First-principles data

## Li2NiIn (space group F-43m, No. 216), Zn_Li (next to 4 Li and 4 Ni), 1-in-16 replacement
r²SCAN results
N(E) within ~0.4 eV of E_F: 0.438 states/eV per atom